Simulation summary

orthorhombic ZnPdP₂O₇ [Imma], (130) surface plane by DFT-r2SCAN (remark: perhaps lowered by a distortion) -> surface energy 0.85 J/m2
ZrTa3C4 [Cmmm], (201) surface by DFT-r2SCAN -> surface energy 1.73 J/m2
rhombohedral LaFe(BO₃)₂ [R-3], (01-12) surface plane by r²SCAN+U -> surface energy 0.86 J/m2
orthorhombic V₂Ru₃Si [Cmmm], (021) surface plane by DFT-r2SCAN -> surface energy 2.49 J/m2